When a 2D form of MoTe2 (molybdenum(IV) telluride) (+6% uniaxial strain along the shortest lattice vector, other dimensions fixed) is calculated with LDA (remark: doubtful), the electronic DOS in a window of about ±0.2 eV centered on the Fermi energy is 0.166 states/eV per atom.
When RuH3 (R-3c) is calculated with WC, the electronic DOS in a window of about ±0.2 eV centered on the Fermi energy is 0.540 states/eV per atom and the maximum site-projected spin moment is 0.001 μ_B.
When In4NSb3 (Amm2) is calculated with LDA, the electronic DOS in a window of about ±0.2 eV centered on the Fermi energy is 0.295 states/eV per atom.
When CuAlSe2 (Amm2) is calculated with rev-vdW-DF2, the electronic DOS in a window of about ±0.2 eV centered on the Fermi energy is 0.197 states/eV per atom and the avg. Fermi velocity vF is 8.422 10⁵ m/s.
We ran PBEsol on NbNiSi (F-43m) (at 6 GPa) and found that its electronic DOS in a window of about ±0.2 eV centered on the Fermi energy is 0.900 states/eV per atom and its avg. Fermi velocity vF is 3.224 10⁵ m/s.
We ran r2SCAN on MnTaN2 (P-6m2) (remark: not the ground state) and found that its electronic DOS in a window of about ±0.2 eV centered on the Fermi energy is 0.247 states/eV per atom, its avg. Fermi velocity vF is 2.207 10⁵ m/s, its spin polarisation in the vicinity of the Fermi level is 84.50 % and its maximum site-projected spin moment is 3.738 μ_B.
When Ni3Ga4 (C2/m) (+4.5% shear strain between [010] and [100]) is calculated with LDA, the electronic DOS in a window of about ±0.2 eV centered on the Fermi energy is 0.458 states/eV per atom.
We ran PBE on Co4HfTiSi4 (Cmmm) and found that its electronic DOS in a window of about ±0.2 eV centered on the Fermi energy is 0.549 states/eV per atom.